crystal  space group  system  functional  result
LaPdSi  P63/mmc  -  r²SCAN  calculated bandgap energy 0.00 eV
ZnAl5  Cmmm  -  r²SCAN  elastic constant C11 148 GPa; elastic constant C12 63.7 GPa; elastic constant C13 58.0 GPa; elastic constant C22 148 GPa; elastic constant C23 65.8 GPa; elastic constant C33 147 GPa
FeSbO2  R-3m  -  r2SCAN+U  zz component of the O electric-field-gradient tensor in its principal axis system 3.72 ×10²¹ V/m²; quadrupole asymmetry parameter for oxygen 0.00; absolute value of the nuclear quadrupole coupling constant of oxygen 2.30 MHz; highest nuclear quadrupole resonance frequency of oxygen 0.691 MHz
K3Na2PuO6  C2/m  -  HSE06  calculated bandgap energy 3.49 eV
ZrSn  Pnma  -  r²SCAN  average imaginary part of the interband relative permittivity (800–2500 nm) 37
La12InSn3  P4/mmm  -  r²SCAN  average Bader volume of La 29.2 Å3; average Bader volume of In 41.2 Å3; average Bader volume of Sn 41.9 Å3
Ba2CoSbO6  I4/mmm  121Sb Mössbauer parameters  r²SCAN  antimony isomer shift referenced to InSb 7.58 mm/s; Mössbauer quadrupole coupling of antimony -5.48 mm/s; zz component of the Sb electric-field-gradient tensor in its principal axis system 12.5 ×10²¹ V/m²; quadrupole asymmetry parameter for antimony 0.00
ZrH2Po  R3m  -  r2SCAN shifted to the HSE06 gap  ordinary index no at 589 nm (E ⊥ c) 2.78; real part of the refractive index for E ∥ c at 589 nm 4.23